First-principles data

At the GLLB-SC level, a sheet of MoSTe [No. 164] (4-layer) shows a calculated direct band gap of 1.438 eV.

According to GGA-PBE, a (100) film of O2V (~9 Å thick, outermost O replaced by S) has a density of electronic states g(E) within roughly 0.2 eV on either side of the Fermi level of 0.379 states/eV per atom, a spin polarization P close to the Fermi level of 85.30 % and a maximum atom-resolved spin moment of 1.108 μB.